Within SCAN, CaSn₂ZnSe₄ [P4mm] (under 4 GPa pressure) is found to have a density of states within about 0.2 eV of the Fermi level of 0.188 states/eV per atom. B2 ZrRu was studied in DFT-r2SCAN, where its density of states within about 0.2 eV of the Fermi level equals 0.260 states/eV per atom. Within DFT-PBE, VNiGeSi [Pmn2₁] is found to have a density of states within about 0.2 eV of the Fermi level of 0.480 states/eV per atom, a spin polarisation near the Fermi level of -13.28 % and a largest spin moment on one atom of 0.687 μB. SrMnSi2 [I4/mmm] (at 4 GPa) was studied in DFT-PBE, where its density of states within about 0.2 eV of the Fermi level equals 0.661 states/eV per atom, its spin polarisation near the Fermi level equals -29.98 % and its largest spin moment on one atom equals 2.111 μB.